First-principles data

Crystal, Symmetry, Functional, net magnetic moment μ [μB/atom]
sodium lutetium sulfide, R-3m, HSE06, 0.00